Calculated properties

[DFT-r2SCAN] LaCdSbO in P4/nmm: E_form = -1.92 eV per atom